First-principles data

PET-OMat-S (machine-learned potential) predicts that In4SbAlAs5P (Cm, no. 8) has a shear modulus (Hill average) of 15.05 GPa, a Young's modulus (Hill average) of 40.65 GPa, a Poisson's ratio (Hill average) of 0.350, a longitudinal speed of sound in a polycrystal of 3.663 km/s, a transverse speed of sound in a polycrystal of 1.758 km/s and an elastic Debye temperature of 192.0 K.
PET-MAD-S 1.6 (machine-learned potential) predicts that Sn3N4 (P31c) has a shear modulus (Hill average) of 46.56 GPa, a Young's modulus (Hill average) of 123.6 GPa, an elastic constant C11 of 185.3 GPa, an elastic constant C12 of 90.22 GPa, an elastic constant C13 of 83.00 GPa and an elastic constant C33 of 187.1 GPa. Experiment gives Sn3N4 (γ, spinel, Fd-3m) a shear modulus of 64 GPa (nanoindentation).
PBEsol predicts that SnC (P63mc) has a shear modulus (Hill average) of 88.71 GPa, a Young's modulus (Hill average) of 218.4 GPa, an elastic constant C11 of 264.6 GPa, an elastic constant C12 of 85.72 GPa and an elastic constant C13 of 55.54 GPa.
PET-OMat-S (machine-learned potential) gives Ta2Nb2CN3 (P4/mmm) a shear modulus (Hill average) of 98.07 GPa, a Young's modulus (Hill average) of 265.1 GPa, an elastic constant C11 of 600.4 GPa, an elastic constant C12 of 142.4 GPa, an elastic constant C13 of 146.7 GPa and an elastic constant C33 of 602.6 GPa.
PET-MAD-S 1.6+D3(BJ) (machine-learned potential) gives Mg3PSb (P3m1) a shear modulus (Hill average) of 15.18 GPa, a Young's modulus (Hill average) of 41.61 GPa, an elastic constant C11 of 88.70 GPa, an elastic constant C12 of 53.67 GPa, an elastic constant C13 of 27.50 GPa and an elastic constant C33 of 89.39 GPa.
PET-OMat-S (machine-learned potential) gives ordered W0.75Mo0.25N (P3m1, no. 156) a shear modulus (Hill average) of 77.95 GPa, a Young's modulus (Hill average) of 214.5 GPa, an elastic constant C11 of 367.4 GPa, an elastic constant C12 of 231.1 GPa, an elastic constant C13 of 196.9 GPa and an elastic constant C33 of 677.1 GPa.
PBE gives barium calcium cadmium antimonide (BaCaCd4Sb4) (P2/m, no. 10) a shear modulus (Hill average) of 17.57 GPa and a Young's modulus (Hill average) of 45.53 GPa.
MACE-MPA-0 (machine-learned potential) predicts that intermetallic MnFeCoNi5 (Pmm2, no. 25) has a shear modulus (Hill average) of 97.34 GPa, a Young's modulus (Hill average) of 249.3 GPa, a Poisson's ratio (Hill average) of 0.281, a longitudinal speed of sound in a polycrystal of 6.132 km/s, a transverse speed of sound in a polycrystal of 3.386 km/s and an elastic Debye temperature of 500.2 K.
PET-OMat-S (machine-learned potential) predicts that Ga3PAsSb (P3m1) has a shear modulus (Hill average) of 33.79 GPa, a Young's modulus (Hill average) of 84.14 GPa, an elastic constant C11 of 102.8 GPa, an elastic constant C12 of 30.73 GPa, an elastic constant C13 of 28.77 GPa and an elastic constant C33 of 113.1 GPa.
MACE-MPA-0 (machine-learned potential) gives HfZr3Ti2N6 (Amm2) a shear modulus (Hill average) of 128.2 GPa, a Young's modulus (Hill average) of 331.1 GPa, a Poisson's ratio (Hill average) of 0.292, a longitudinal speed of sound in a polycrystal of 7.543 km/s, a transverse speed of sound in a polycrystal of 4.090 km/s and an elastic Debye temperature of 603.5 K.
SevenNet-0+D3(BJ) (machine-learned potential) predicts that ordered Sc0.8Al0.2N (R-3m, no. 166) has a shear modulus (Hill average) of 116.9 GPa, a Young's modulus (Hill average) of 301.4 GPa, an elastic constant C11 of 385.7 GPa, an elastic constant C12 of 169.2 GPa, an elastic constant C13 of 155.1 GPa and an elastic constant C33 of 419.1 GPa.
EAM (force field) gives intermetallic AgNiAl2 (R3m, no. 160) (remark: doubtful: it relaxed to a cell whose proportions differ from the given one's by over 8%) a shear modulus (Hill average) of 36.17 GPa, a Young's modulus (Hill average) of 97.51 GPa, an elastic constant C11 of 168.1 GPa, an elastic constant C12 of 86.85 GPa, an elastic constant C13 of 74.74 GPa and an elastic constant C33 of 155.8 GPa.
MACE-MPA-0 (machine-learned potential) gives potassium lanthanum tin oxide (KLaSn2O6) (P4/mmm, no. 123) a shear modulus (Hill average) of 82.00 GPa, a Young's modulus (Hill average) of 207.6 GPa, a Poisson's ratio (Hill average) of 0.266, a longitudinal speed of sound in a polycrystal of 6.464 km/s, a transverse speed of sound in a polycrystal of 3.652 km/s and an elastic Debye temperature of 504.0 K.
PET-OMat-S (machine-learned potential) predicts that Ti7C3N4 (I4mm) has a shear modulus (Hill average) of 173.4 GPa, a Young's modulus (Hill average) of 424.3 GPa, an elastic constant C11 of 477.0 GPa, an elastic constant C12 of 160.6 GPa, an elastic constant C13 of 128.5 GPa and an elastic constant C33 of 513.4 GPa.
MACE-MPA-0 (machine-learned potential) gives Pt2Ni2SiGe3 (Pm, no. 6) a shear modulus (Hill average) of 54.73 GPa and a Young's modulus (Hill average) of 145.5 GPa.
PET-OMat-S (machine-learned potential) predicts that ordered GeTe0.5S0.5 (P4/mmm, no. 123) has a shear modulus (Hill average) of 30.38 GPa, a Young's modulus (Hill average) of 76.24 GPa, an elastic constant C11 of 90.94 GPa, an elastic constant C12 of 55.04 GPa, an elastic constant C13 of 9.12 GPa and an elastic constant C33 of 137.6 GPa.
CHGNet 0.3.0 (machine-learned potential) gives WSiO4 (P-42_1m, no. 113) a shear modulus (Hill average) of 78.75 GPa, a Young's modulus (Hill average) of 211.5 GPa, an elastic constant C11 of 269.8 GPa, an elastic constant C12 of 197.9 GPa, an elastic constant C13 of 165.3 GPa and an elastic constant C33 of 452.1 GPa.
PBE+D3(BJ) predicts that monoclinic InSe (C2/m) has a shear modulus (Hill average) of 18.67 GPa, a Young's modulus (Hill average) of 47.22 GPa and a Poisson's ratio (Hill average) of 0.264.
r2SCAN predicts that ordered Sn0.5Ge0.5 (Pmma, no. 51) has a shear modulus (Hill average) of 33.36 GPa, a Young's modulus (Hill average) of 82.99 GPa, a Poisson's ratio (Hill average) of 0.244, a Vickers hardness (empirical estimate) of 5.038 GPa, a longitudinal speed of sound in a polycrystal of 4.231 km/s and a transverse speed of sound in a polycrystal of 2.463 km/s.
SevenNet-l3i5 (machine-learned potential) predicts that sodium lanthanum titanate (P4/mmm, no. 123) has a shear modulus (Hill average) of 86.33 GPa, a Young's modulus (Hill average) of 222.4 GPa, an elastic constant C11 of 300.2 GPa, an elastic constant C12 of 91.95 GPa, an elastic constant C13 of 122.1 GPa and an elastic constant C33 of 304.6 GPa.
MACE-MPA-0 (machine-learned potential) gives GaAl2P2Sb (P3m1, no. 156) a shear modulus (Hill average) of 34.38 GPa, a Young's modulus (Hill average) of 89.30 GPa, an elastic constant C11 of 122.5 GPa, an elastic constant C12 of 51.14 GPa, an elastic constant C13 of 44.22 GPa and an elastic constant C33 of 142.0 GPa.
MACE-MPA-0 (machine-learned potential) gives ZrNb3 (P2/m) a shear modulus (Hill average) of 21.21 GPa, a Young's modulus (Hill average) of 60.48 GPa, a Poisson's ratio (Hill average) of 0.426, a longitudinal speed of sound in a polycrystal of 4.551 km/s, a transverse speed of sound in a polycrystal of 1.636 km/s and an elastic Debye temperature of 206.0 K. Experimentally, Nb0.75Zr0.25 (alloy, Im-3m) has a Young's modulus of 84.8 GPa (polycrystal, 300 K, 0.25 mm wire). Experimentally, Nb0.75Zr0.25 (alloy, bcc, Im-3m) has a Debye temperature of 246 K (calorimetric).
MACE-MPA-0 (machine-learned potential) predicts that barium zirconium lead oxide (Ba3ZrPb2O9) (P4/mmm, no. 123) has a shear modulus (Hill average) of 61.49 GPa, a Young's modulus (Hill average) of 156.1 GPa, a Poisson's ratio (Hill average) of 0.270, a longitudinal speed of sound in a polycrystal of 5.169 km/s, a transverse speed of sound in a polycrystal of 2.903 km/s and an elastic Debye temperature of 380.8 K.
EAM (force field) predicts that intermetallic Co2PdNi2 (R-3m, no. 166) has a shear modulus (Hill average) of 63.78 GPa, a Young's modulus (Hill average) of 170.2 GPa, an elastic constant C11 of 273.6 GPa, an elastic constant C12 of 126.7 GPa, an elastic constant C13 of 110.5 GPa and an elastic constant C33 of 301.8 GPa.